| Crystal | Symmetry | Method | Formation energy per atom [eV/atom] | lab value |
|---|---|---|---|---|
| orthorhombic FrTl$_3$Cl$_4$ | No. 65 | r²SCAN+rVV10 | -1.42 | - |
| monoclinic Na$_5$AmNbP$_4$ | No. 9 | DFT-r2SCAN | -0.75 | - |
| CaSc2Pt3 | P4/mmm | DFT-r2SCAN | -1.22 | - |
| Sc4MgGa5 | P4/mmm | DFT-r2SCAN | -0.52 | - |
| monoclinic Pb$_3$Se$_2$Br$_2$ | No. 12 | r²SCAN+rVV10 | -0.79 | - |
| BaYF5 | P21/m | DFT-r2SCAN | -4.33 | - |
| tetragonal Rb$_2$RhBr$_2$Cl$_4$ | No. 139 | r²SCAN+rVV10 | -1.41 | - |
| orthorhombic CeNiAl$_4$ | No. 63 | DFT-r2SCAN | -0.56 | - |
| monoclinic CdBe$_2$F$_6$ | No. 15 | DFT-r2SCAN | -3.13 | - |
| TiNi | P-3 | DFT-r2SCAN | -0.37 | TiNi (phase not stated): formation enthalpy -67 kJ/mol, or -0.347 eV/atom (298 K) |
| Mg5PdAu6 | Immm | DFT-r2SCAN | -0.56 | - |
| YCuSnS3 | P21/m, #11 | DFT-r2SCAN | -1.21 | - |
| Zr4Au3 | I4/mmm | DFT-r2SCAN | -0.52 | - |
| rhombohedral Fr$_3$Zn$_2$F$_8$ | No. 166 | DFT-r2SCAN | -2.51 | - |
| orthorhombic Y$_4$In$_5$S$_{13}$ | No. 55 | DFT-r2SCAN | -1.45 | - |
| tetragonal La$_2$TiPd$_3$Sn$_4$ | No. 115 | DFT-r2SCAN | -0.78 | - |
| tetragonal Ti$_5$NbNi$_4$ | No. 123 | DFT-r2SCAN | -0.26 | - |
| Mg2TaN3 | Cmc21 | DFT-r2SCAN | -1.27 | - |
| tetragonal Cs$_2$AgF$_5$ | No. 123 | DFT-r2SCAN | -2.17 | - |
| cubic HfTcCoSn | No. 216 | DFT-r2SCAN | -0.29 | - |
| LaYGa2 | Amm2 | DFT-r2SCAN | -0.71 | - |
| orthorhombic Mg$_2$Ag$_3$Al | No. 63 | DFT-r2SCAN | -0.10 | - |
| tetragonal AuGaS$_2$ | No. 122 | DFT-r2SCAN | -0.44 | - |
| trigonal RbCeCu$_2$P$_2$ | No. 164 | DFT-r2SCAN | -0.81 | - |
| tetragonal NaTi$_2$SbO$_6$ | No. 99 | DFT-r2SCAN | -2.62 | - |
| rhombohedral IrAg$_6$Cl$_{12}$ | R$\bar{3}$, rhombohedral | r²SCAN+rVV10 | -0.67 | - |
| monoclinic Ba$_4$PdIn | No. 15 | DFT-r2SCAN | -0.40 | - |
| trigonal RaFeTeO$_6$ | No. 149 | r²SCAN+U | -1.79 | - |
| cubic Au$_3$HfTe$_4$ | No. 215 | r²SCAN+rVV10 | -0.35 | - |
| tetragonal TaCoAl$_2$ | No. 123 | DFT-r2SCAN | -0.42 | - |
| rhombohedral UCe$_3$Li$_4$Se$_8$ | R$\bar{3}$m, rhombohedral | DFT-r2SCAN | -1.84 | - |
| rhombohedral KLuTe$_2$ | No. 166 | r²SCAN+rVV10 | -1.57 | - |